[GGA-PBEsol] Cs2RbPF6 (Fm-3m): bulk modulus = 34 GPa
[SevenNet-0 (machine-learned potential)] NaAsCO (R-3): bulk modulus = 20 GPa
[GGA-PBEsol] BaMgS2 (Pnma, no. 62): bulk modulus = 33 GPa
[PET-MAD-S 1.6 (machine-learned potential)] KLiO6Ta2 (Pmm2, no. 25): bulk modulus = 156 GPa
[SevenNet-0 (machine-learned potential)] BNbO4 (F-43m, no. 216): bulk modulus = 132 GPa
[GGA-PBEsol] Au2NbV3 (P-1, no. 2): bulk modulus = 189 GPa
[GGA-PBEsol] La2RhSe (R-3m, no. 166): bulk modulus = 73 GPa
[GGA-PBEsol] PdO2F (C2221): bulk modulus = 76 GPa
[PET-OMAD-S (machine-learned potential)] BaBi2Ca2 (P-3m1, no. 164): bulk modulus = 27 GPa
[GGA-PBEsol] Hg3S4Se2Zn3 (Cm, no. 8): bulk modulus = 64 GPa
[HSE] Al3CaRu2 (P4/mmm, no. 123): bulk modulus = 113 GPa
[GGA-PBEsol] PbNbO3 (Pm-3m): bulk modulus = 196 GPa
[GGA-PBEsol] Cu4MgZn (F-43m, no. 216): bulk modulus = 118 GPa
[MACE-MPA-0 (machine-learned potential)] Se3TeZn4 (Cm, no. 8): bulk modulus = 52 GPa
[GGA-PBEsol] MoSi2-type Au2Al (I4/mmm): bulk modulus = 155 GPa
[PET-OMAD-S (machine-learned potential)] SrPd4Ag (F-43m): bulk modulus = 115 GPa